DFT results

At the r2SCAN level, ScTiFe2 (P4/mmm, tetragonal) shows a μ_0M of 0.46 T and a P(E_F) of -43 %.

At the r2SCAN level, TaVSi (P-62m, hexagonal) shows a modulus of the V atomic spin moment with SO coupling of 1.16 μB and a total m_s (with SOC) of 1.24 μB per formula unit.

According to r2SCAN shifted to the HSE06 gap + spin-orbit coupling, RbPb2YCl8 (P2/m, monoclinic) has an index of refraction at 589 nm for light polarized 32° from the c-axis of 1.87, a refractive index for 589 nm light polarised at an angle of 33° to the a-axis of 1.93 and an index of refraction for b-polarized light (589 nm) of 1.95.

At the r2SCAN+rVV10 shifted to the HSE06 gap level, C6H4Cl2 (P21/c, monoclinic) shows a static refractive index n(0) of 1.81, a high-frequency dielectric constant ε_∞ of 3.26, a 589 nm refractive index of 1.85, an optical anisotropy Δn in the long-wavelength limit of 0.319, an optical birefringence at 589 nm of 0.354 and an Abbe no. of 25.